Cr₃P₄Pt (Pm, monoclinic) | r2SCAN | saturation magnetisation μ_0M_s 0.38 T | spin polarization at the Fermi level 32 %